DFT results

crystal; space group; system; method; remark; result
Y2GaVO7; Cm; -2.25% uniaxial strain along [010]; DFT-PBEsol; doubtful; hole effective mass mh* harmonically averaged over directions 4.259 m₀
kappa-Hf9W4S; -; biaxially strained by +1% in the (0001) plane; DFT-PBEsol; -; "lattice parameter a 8.670 angstrom; length of lattice vector c 8.420 angstrom; density ρ 14.38 g/cm^3; mean distance to the closest neighbouring atom 2.711 angstrom; minimum first-shell distance around Hf 2.646 angstrom; longest Hf–X distance (X = first-shell neighbor) 3.240 angstrom"
CaFe2B2O7; No. 167; -; DFT (r2SCAN); -; largest on-site spin moment 3.990 μB
Pb2CoZnS4; No. 123; -; HSEsol; -; total magnetic moment per atom 0.12 μB per atom
ScSbSeTe2; No. 11; biaxially strained by -1.5% in the (001) plane; DFT-PBEsol; -; average electron effective mass 0.72 m₀
Rb3VF7; No. 127; -; DFT (r2SCAN); -; total magnetic moment per atom 0.09 μB per atom
In4P2AsSb; No. 6; -; DFT (r2SCAN); -; incompressibility 57 GPa
CuPt-ordered InAlP2; R3m; -; DFT-PBEsol; -; volume per atom 22.8 Å3/atom